First-principles data

[r2SCAN] orthorhombic IrCu₂Zn (space group Cmcm, No. 63), (110) surface: surface energy σ = 1.58 J/m^2
[r²SCAN+rVV10] triclinic Pb₇SnTe₈ (space group P1̄, No. 2), (11̄1) surface: surface energy σ = 0.39 J/m^2
[r²SCAN+rVV10] In13CmSe21 (space group P1), (001) surface: surface energy σ = 0.13 J/m^2
[r2SCAN] Zr4W3Mo3Re2 (space group P-6m2), (11-21) surface: surface energy σ = 3.03 J/m^2
[r2SCAN] NiCu2AgAuAl2 (space group P4/nmm), (001) surface, no spin: surface energy σ = 1.02 J/m^2
[r2SCAN] cubic AgAsO₃ (space group F4̄3m, No. 216), (110) surface: surface energy σ = 0.80 J/m^2
[r2SCAN] orthorhombic LaIn₂ (space group Imma, No. 74), (011) surface: surface energy σ = 0.73 J/m^2
[r²SCAN+U+rVV10] VBO4 (space group I-4), (100) surface: surface energy σ = 0.38 J/m^2
[r2SCAN] tetragonal AcRu₂Ge₂ (space group I4/mmm, No. 139), (001) surface: surface energy σ = 1.13 J/m^2
[r2SCAN] OsSeS (space group Pca21), (001) surface: surface energy σ = 1.34 J/m^2
[r²SCAN+rVV10] YSF (space group P63/mmc), (20-21) surface (remark: perhaps lowered by a distortion): surface energy σ = 0.94 J/m^2
[r2SCAN] cubic K₃Ca₁₂Bi₄Se₃I₃Br₆ (space group Pm3̄n, No. 223), (211) surface: surface energy σ = 0.51 J/m^2
[r2SCAN] Ti8Co15Si8 (space group F-43m), (111) surface: surface energy σ = 2.51 J/m^2
[r2SCAN] Ga28As6P21N (space group R3), (10-11) surface: surface energy σ = 1.00 J/m^2
[r2SCAN] trigonal Pt₇IrO₁₅F (space group P3₂, No. 145), (0001) surface: surface energy σ = 1.38 J/m^2
[PBEsol] PdHf8C4Br8 (space group P3m1), (0001) surface: surface energy σ = 0.15 J/m^2
[r²SCAN+rVV10] orthorhombic Ta₂FeCoGeSb (space group I2₁2₁2₁, No. 24), (110) surface, non-spin-polarized (remark: may be polar): surface energy σ = 2.70 J/m^2
[r2SCAN] orthorhombic NbAl (space group Cmmm, No. 65), (100) surface: surface energy σ = 2.08 J/m^2
[r2SCAN] orthorhombic InCl (space group Cmcm, No. 63), (101) surface: surface energy σ = 0.10 J/m^2
[r2SCAN] monoclinic In₂SnO₅ (space group C2/c, No. 15), (101̄) surface: surface energy σ = 1.20 J/m^2
[r2SCAN] BeGaAsTe (space group R3m), (01-18) surface: surface energy σ = 0.60 J/m^2
[r2SCAN] tetragonal V₅Mn₄Fe₂ (space group I4/mmm, No. 139), (114) surface: surface energy σ = 2.55 J/m^2
[r²SCAN+rVV10] tetragonal Be₃TeSe₂ (space group I4̄m2, No. 119), (100) surface: surface energy σ = 0.61 J/m^2
[r2SCAN] tetragonal Fe₃Al (space group P4/mmm, No. 123), (101) surface: surface energy σ = 2.26 J/m^2